1. Ti2MnCoPt2Ga2 [P-4m2]: r2SCAN unscreened intraband plasma energy 2.78 eV, lowest bulk plasmon energy 15.19 eV, solar absorptance of an opaque sample 50 %, visible transmittance T_vis at a film thickness of 10 nm 21 %, width of the hyperbolic region 0.00 eV, mean imaginary dielectric constant ε₂ due to interband transitions at wavelengths of 800 to 2500 nm 20